{"formula": "intermetallic Zr2IrAu2In", "sg": "#38", "xc": "DFT-LDA", "total magnetic moment per atom [μB/atom]": 0.00}
{"formula": "Sr4MgTe5 (strontium magnesium telluride)", "sg": "#166", "xc": "r2SCAN+rVV10", "total magnetic moment per atom [μB/atom]": 0.00}